First-principles data

Crystal & Space group & Case & Functional & Remark & Result \\
\hline
cubic Ag & Fm$\bar{3}$m, No. 225 & -0.75% equibiaxial strain in (110) & PET-OMAD-S (machine-learned potential) & - & energy relative to the unstrained cell 1.064 meV/atom; mean in-plane stress, positive in tension -1.397 GPa \\
monoclinic V$_{2}$S$_{5}$ & P2$_{1}$/m, No. 11 & +1% biaxial strain parallel to (001), zero out-of-plane strain & r2SCAN+D3(BJ) & - & energy relative to the unstrained cell 1.634 meV/atom; mean in-plane stress, positive in tension 1.255 GPa \\
Ca2CuO3 & Immm & -1% uniaxial strain along [100] & PET-OMat-S (machine-learned potential) & - & energy relative to the unstrained cell 0.642 meV/atom; uniaxial stress, positive in tension -1.632 GPa \\
monoclinic In$_{2}$GaAlP$_{4}$ & Pm, No. 6 & uniaxial [010] strain of -1% & PBEsol & - & energy relative to the unstrained cell 0.746 meV/atom; uniaxial stress, positive in tension -1.053 GPa \\
trigonal WMo$_{3}$Se$_{4}$Te$_{4}$ & P3m1, No. 156 & shear strain of +1.12% between the [1$\bar{1}$00] and [11$\bar{2}$0] directions & SevenNet-l3i5+D3(BJ) (machine-learned potential) & - & energy relative to the unstrained cell 0.247 meV/atom; shear stress 0.322 GPa \\
CuF3 & R-3c & -2.4% biaxial strain in the (10-10) plane & WC & - & energy relative to the unstrained cell 4.333 meV/atom; mean in-plane stress, positive in tension -2.561 GPa \\
SrAuIn2Ge & I4mm & +0.5% uniaxial strain along [110] & PET-OMat-S (machine-learned potential) & - & energy relative to the unstrained cell 0.145 meV/atom; uniaxial stress, positive in tension 0.335 GPa \\
Bi2Sb2SSeTe4 & Cm & +2% uniaxial strain along [001] & optPBE-vdW & - & energy relative to the unstrained cell 1.909 meV/atom; uniaxial stress, positive in tension 0.946 GPa \\
tetragonal AgCu$_{5}$ & P4/mmm, No. 123 & +1.5% strain along the [110] axis, no transverse cell relaxation & EAM (force field) & - & energy relative to the unstrained cell 1.682 meV/atom; uniaxial stress, positive in tension 2.781 GPa \\
rhombohedral NaBiHf$_{2}$O$_{6}$ & R3, No. 146 & +3% strain along the [11$\bar{2}$0] axis, no transverse cell relaxation & r2SCAN & doubtful: two programs disagree under PBEsol & energy relative to the unstrained cell 8.455 meV/atom \\
rhombohedral In$_{5}$N$_{4}$P & R3m, No. 160 & uniaxial [0001] strain of -2.25% & GFN1-xTB (tight binding) & - & energy relative to the unstrained cell 2.541 meV/atom; uniaxial stress, positive in tension -1.983 GPa \\
monoclinic NaGaAs & C2/m, No. 12 & -3% biaxial strain parallel to (001), zero out-of-plane strain & BEEF-vdW & - & energy relative to the unstrained cell 13.57 meV/atom; mean in-plane stress, positive in tension -2.995 GPa \\
FrLiHgS2 & I-4m2 & +2.25% shear strain between [110] and [001] & PET-MAD-S 1.6+D3(BJ) (machine-learned potential) & - & energy relative to the unstrained cell 0.660 meV/atom; shear stress 0.372 GPa \\
Ag2Ga2S3Te & C2 & -3% biaxial strain in the (001) plane & LDA & - & energy relative to the unstrained cell 9.571 meV/atom; mean in-plane stress, positive in tension -2.222 GPa \\
beta-BeO & - & +2.4% equibiaxial strain in (100) & PBEsol & - & energy relative to the unstrained cell 10.07 meV/atom; mean in-plane stress, positive in tension 9.494 GPa \\
K3TaSeTe3 & R3m & +2.4% uniaxial strain along [1-100] & MACE-MPA-0 (machine-learned potential) & - & energy relative to the unstrained cell 0.782 meV/atom; uniaxial stress, positive in tension 0.275 GPa \\
orthorhombic TiNi$_{2}$ & Cmcm, No. 63 & uniaxial [010] strain of +2% & r2SCAN & - & energy relative to the unstrained cell 2.219 meV/atom; uniaxial stress, positive in tension 3.035 GPa \\
L12 Pt$_{3}$Al & - & uniaxial [111] strain of -2.25% & MACE-MPA-0 (machine-learned potential) & - & energy relative to the unstrained cell 7.381 meV/atom; uniaxial stress, positive in tension -6.978 GPa \\
orthorhombic Ti$_{3}$Co & Immm, No. 71 & shear strain of +1.5% between the [100] and [001] directions & MEAM (force field) & doubtful: it relaxed to a cell whose proportions differ from the given one's by over 8% & energy relative to the unstrained cell 0.762 meV/atom; shear stress 1.079 GPa \\
orthorhombic LuScTe$_{2}$BrCl & Pmm2, No. 25 & +3% equibiaxial strain in (001) & LDA & - & energy relative to the unstrained cell 15.45 meV/atom; mean in-plane stress, positive in tension 2.834 GPa \\
alpha-WO$_{3}$ & P4/ncc, No. 130 & uniaxial [110] strain of +3% & PET-OMAD-S (machine-learned potential) & - & energy relative to the unstrained cell 10.05 meV/atom; uniaxial stress, positive in tension 9.236 GPa \\
MgGaAlSeSTe2 & P1 & +1% biaxial strain in the (010) plane & r2SCAN & - & energy relative to the unstrained cell 1.168 meV/atom; mean in-plane stress, positive in tension 0.657 GPa \\
wurtzite-derived Mg$_{2}$PN$_{3}$ & - & +2% biaxial strain parallel to (100), zero out-of-plane strain & PET-OMat-S (machine-learned potential) & - & energy relative to the unstrained cell 8.806 meV/atom; mean in-plane stress, positive in tension 6.203 GPa \\
rhombohedral Ge$_{3}$Si & R3m, No. 160 & +2% equibiaxial strain in (0001) & rMS-RPBEl & - & energy relative to the unstrained cell 9.871 meV/atom; mean in-plane stress, positive in tension 3.471 GPa \\
trigonal CaMg$_{2}$Sb$_{2}$ & P$\bar{3}$m1, No. 164 & +1.5% strain along the [11$\bar{2}$0] axis, no transverse cell relaxation & BLYP & - & energy relative to the unstrained cell 1.594 meV/atom; uniaxial stress, positive in tension 1.113 GPa \\
BiSeBr & P63mc & +0.75% biaxial strain in the (0001) plane & r2SCAN+D3(BJ) & - & energy relative to the unstrained cell 0.728 meV/atom; mean in-plane stress, positive in tension 0.486 GPa \\
MgHg4STe4 & I-4m2 & +1.5% biaxial strain in the (001) plane & r2SCAN & - & energy relative to the unstrained cell 1.725 meV/atom; mean in-plane stress, positive in tension 0.550 GPa \\
rhombohedral Mg$_{2}$Cd$_{3}$SSe$_{4}$ & R3m, No. 160 & -0.75% equibiaxial strain in (0001) & PBEsol & - & energy relative to the unstrained cell 0.818 meV/atom; mean in-plane stress, positive in tension -0.660 GPa \\
monoclinic SrYScTe$_{4}$ & P2/m, No. 10 & +1.6% equibiaxial strain in (001) & r2SCAN & - & energy relative to the unstrained cell 3.908 meV/atom; mean in-plane stress, positive in tension 1.064 GPa \\
cubic Na$_{3}$TeF & Pm$\bar{3}$m, No. 221 & -2.4% biaxial strain parallel to (001), zero out-of-plane strain & LDA & - & energy relative to the unstrained cell 6.756 meV/atom; mean in-plane stress, positive in tension -2.529 GPa \\
tetragonal Mg$_{2}$SSe & P$\bar{4}$m2, No. 115 & +1.5% equibiaxial strain in (100) & PBEsol & - & energy relative to the unstrained cell 2.804 meV/atom; mean in-plane stress, positive in tension 1.258 GPa \\
β-SrCN$_{2}$ & R$\bar{3}$m, No. 166 & shear strain of +1.8% between the [11$\bar{2}$0] and [0001] directions & BEEF-vdW & - & energy relative to the unstrained cell 0.099 meV/atom; shear stress 0.099 GPa \\